Ti₆Ir₅ (space group Cmmm, orthorhombic), neutral Ir self-interstitial (Irᵢ), 33-atom cell by r2SCAN -> maximum host-atom displacement 0.244 angstrom
Ra₂MgSb₂ (space group Ibam, orthorhombic), neutral Sb self-interstitial (Sbᵢ), 30-atom cell by r2SCAN -> maximum host-atom displacement 0.447 angstrom
Cd₃Zn₃S₅Se (space group P1, triclinic), neutral Se self-interstitial (Seᵢ), 24-atom cell by r2SCAN -> maximum host-atom displacement 1.234 angstrom
Mg₂Rh₄SnGe (space group P4/mmm, tetragonal), neutral O in an interstitial position (Oᵢ), 32-atom cell by r2SCAN -> maximum host-atom displacement 0.430 angstrom